First-principles data

Calculations on the point defect Mn_Ti in anatase (titania) (charge -1, spin 2, about D2d symmetry, nucleus: Ti with 6 O at 1.92 to 2.02 Å, 3.02 Å from the atom with the most spin, mean of 4 alike) with DD-PBE0 on HSE06 geometries (remark: not checked against measurements) yield a CQ(⁴⁷Ti) of -3.29 MHz. Calculations on Hf on Al's site next to Ti on Al's site in wurtzite AlN (space group P63mc) (charge -1, spin 3/2, about C1 symmetry, nucleus: Ti with 4 N at 2.07 to 2.18 Å, part of the defect and with the most spin) with DD-PBE0 on HSE06 geometries (remark: not checked against measurements; the ground state is unsure) yield a CQ(⁴⁷Ti) of -22.3 MHz.